Simulation summary

HSE06 gives a Si–vacancy defect pair (Si_Al–V_Al) in α-Al₂O₃ (charge -1, spin 1/2, about C1 symmetry, nucleus: Al with 6 O at 1.84 to 1.99 Å, 1.99 Å from the atom with the most spin) (remark: the isotropic part lacks core polarization) a ²⁷Al Fermi contact coupling A_iso of -12.3 MHz and a ²⁷Al anisotropic hyperfine constant b (A∥ = a + 2b) of 0.98 MHz.

DD-PBE0 on HSE06 geometries gives Al-site P (P_Al) in AlN (charge +1, spin 1/2, about Cs symmetry, nucleus: Al with 4 N at 1.87 to 1.98 Å, 2.86 Å from the atom with the most spin, mean of 2 alike) (remark: this charge is never the stable one; the isotropic part lacks core polarization) a ²⁷Al Fermi contact coupling A_iso of -8.72 MHz and a ²⁷Al anisotropic hyperfine constant b (A∥ = a + 2b) of 2.79 MHz.